| Formula | Functional | Remark | Result |
|---|---|---|---|
| adsorbed Au monomer on compressively strained W(110) (1.5%, biaxial) | r2SCAN+rVV10 | - | distance to the nearest W atom (at the easiest hop's saddle) 2.62 Å; height above the clean surface's outermost atom (at the easiest hop's saddle) 2.24 Å; Bader charge (at the easiest hop's saddle) -0.48 e; magnitude of its Hirshfeld spin moment (at the easiest hop's saddle) 0.00 μB |
| single Ru adatom on the Cu(100) surface whose outermost layer is one-quarter W | PBEsol | a lower site may have been missed; the adatom is metastable, as it's lower once it enters or rearranges the surface; the adatom is partly embedded, or the surface buckles under it; the added element's arrangement is assumed | distance to the nearest W atom (at its lowest site) 2.18 Å; height above the clean surface's outermost atom (at its lowest site) 1.40 Å; Bader charge (at its lowest site) -0.24 e; magnitude of its Hirshfeld spin moment (at its lowest site) 0.00 μB |